DFT results

When Cd2ZnHgS4 [Pc] (2 + 2 superlattice) is calculated with r²SCAN, the density is 5.357 g/cm³, the mean distance to the nearest neighbour is 2.439 Å, the lattice constant a is 7.060 Å, the lattice constant b is 8.176 Å, the lattice constant c is 7.042 Å and the β of the conventional cell is 109.3 °.

When ordered Rb₀.₅K₀.₅O [No. 39] ((1,1) superlattice) is calculated with HSE06, the onset of strong absorption (10 per μm) is 4.655 eV, the reflectance at 589 nm is 5.479 %, the refractive index at 589 nm is 1.611, the extinction coefficient at 589 nm is 0.000, the refractive index at 193 nm is 1.614 and the extinction coefficient at 193 nm is 0.126.